Computed values

| compound | theory | first level above the valence edge [eV] | last level's depth under the conduction edge [eV] | log10 of the dark current [A/cm²] |
|---|---|---|---|---|
| tellurium impurity in 4-µm-thick silicon with a doping concentration of 1×10^16 cm^-3 | VASP (PBE, full mesh) | 0.518 | 0.352 | -17.3 |